DFT results

Task: estimate the LAK on r2SCAN geometries result for an In atom (bonded to 5 O; 3.35 Å from the defect) at an O vacancy holding one H (charge +1; as H on metal; the missing O was bonded to 2 In and 2 Zn; nearest metals In at 1.9 Å, In at 2.4 Å, Zn at 2.8 Å, Zn at 2.8 Å and Zn at 3.0 Å) in non-crystalline InGaZnO4 formed by cooling at 270 kelvin per picosecond (remark: such values missed their lab check, which had only other elements; a learned potential made the glass).
Answer: quadrupole coupling constant C_Q of ¹¹⁵In -254 MHz